First-principles data

Formula; Symmetry; System; lab value; Theory; Result
Ba6Sc2Al4O15; P2/c; -; -; r2SCAN meta-GGA; "density 5.19 g/cc; energy relative to competing phases -11 meV/atom; E_coh 6.18 eV/atom"
La2O2(CO3) (lanthanum oxycarbonate); #15; -; -; r2SCAN meta-GGA; "density 5.34 g/cc; energy relative to competing phases -83 meV/atom; E_coh 6.76 eV/atom"
La2C3N6; #12; -; -; r2SCAN+rVV10; "density 4.06 g/cc; energy relative to competing phases -321 meV/atom; E_coh 6.44 eV/atom"
C8O4Se2; Pnnm; -; -; r2SCAN+rVV10; "density 2.60 g/cc; energy relative to competing phases 593 meV/atom; E_coh 5.61 eV/atom"
NbO(AsO4); P4/n; -; -; r2SCAN meta-GGA; "density 4.67 g/cc; energy relative to competing phases -49 meV/atom; E_coh 5.47 eV/atom"
Ni2ZnSi2; P-3m1; -; -; r2SCAN meta-GGA; "density 6.37 g/cc; energy relative to competing phases 17 meV/atom; E_coh 4.40 eV/atom; total DOS at the Fermi energy 0.22 per eV per atom"
CoTi; #221; spin polarization neglected; -; r2SCAN+rVV10; "density 6.96 g/cc; E_coh 5.21 eV/atom; total DOS at the Fermi energy 1.399 per eV per atom"
Ag2Ba3S4; #15; -; -; r2SCAN meta-GGA; "density 4.96 g/cc; energy relative to competing phases 43 meV/atom; E_coh 4.27 eV/atom"
Ni3Sn-type InTi3; -; -; -; r2SCAN meta-GGA; "density 5.97 g/cc; energy relative to competing phases 20 meV/atom; E_coh 4.29 eV/atom"
AgPd8; #139; -; -; r2SCAN meta-GGA; "density 11.66 g/cc; energy relative to competing phases 13 meV/atom; E_coh 3.97 eV/atom; total DOS at the Fermi energy 1.37 per eV per atom"
orthorhombic barium fluoride; -; -; "density 5.409 g/cm³ (orthorhombic); BaF2 (Fm-3m): cohesive energy 366.7 kcal/mol"; r2SCAN+rVV10; "density 5.54 g/cc; energy relative to competing phases -831 meV/atom; E_coh 5.55 eV/atom"
InSc2N; #194; -; -; r2SCAN meta-GGA; "density 5.30 g/cc; energy relative to competing phases 40 meV/atom; E_coh 5.14 eV/atom; total DOS at the Fermi energy 0.54 per eV per atom"
MgNa2Br2Cl2; #55; -; -; r2SCAN+rVV10; "density 2.98 g/cc; energy relative to competing phases 43 meV/atom; E_coh 3.32 eV/atom"
Na3CrF6 (sodium hexafluorochromate(III)); #14; -; -; r2SCAN+rVV10; "density 3.28 g/cc; energy relative to competing phases -41 meV/atom; E_coh 4.37 eV/atom"
Na12Co4GeO28C4P3; #1; -; -; r2SCAN+U; "density 3.22 g/cc; energy relative to competing phases 22 meV/atom"
Gd2K2Sb2Se9; #12; -; -; r2SCAN+rVV10; "density 5.36 g/cc; energy relative to competing phases -22 meV/atom; E_coh 3.89 eV/atom"
Pt2Te3; R-3m; -; -; r2SCAN meta-GGA; "density 10.34 g/cc; energy relative to competing phases -3 meV/atom; E_coh 4.05 eV/atom; total DOS at the Fermi energy 0.26 per eV per atom"
Fe2RbP2; #139; -; -; revTPSS; "density 4.67 g/cc; total DOS at the Fermi energy 0.67 per eV per atom"
Pu2Si3; Cmcm; -; Pu2Si3 (pseudo-AlB2 type, P6/mmm): density 8.77 g/cm³ (silicon vacancies on AlB2-type lattice, X-ray density); r2SCAN meta-GGA; "density 9.39 g/cc; energy relative to competing phases -1 meV/atom; E_coh 4.74 eV/atom; total DOS at the Fermi energy 0.48 per eV per atom"
Pd6CaAs; #225; -; -; r2SCAN meta-GGA; "density 9.81 g/cc; E_coh 4.03 eV/atom; total DOS at the Fermi energy 0.565 per eV per atom"
Rh2Sc3Y2; #12; -; -; r2SCAN meta-GGA; "density 5.35 g/cc; energy relative to competing phases 27 meV/atom; E_coh 5.06 eV/atom; total DOS at the Fermi energy 0.97 per eV per atom"
Cu2ZnSiS4 (copper zinc silicon sulfide); #7; -; Cu2ZnSiS4 (β, orthorhombic): density 3.981 g/cm³ (180 K, X-ray density); r2SCAN+rVV10; "density 4.08 g/cc; energy relative to competing phases -19 meV/atom; E_coh 4.06 eV/atom"
ReCrTa2; #225; spin polarization neglected; -; r2SCAN meta-GGA; "density 16.07 g/cc; E_coh 6.97 eV/atom; total DOS at the Fermi energy 0.534 per eV per atom"
hematite (ferric oxide); -; -; density 5.25 g/cm³ (hexagonal, 298 K), cohesive energy 4.97 eV per atom (rhombohedral, atomization enthalpy at 298 K, thermochemical cycle); r2SCAN meta-GGA; "density 5.33 g/cc; energy relative to competing phases -80 meV/atom; E_coh 5.25 eV/atom"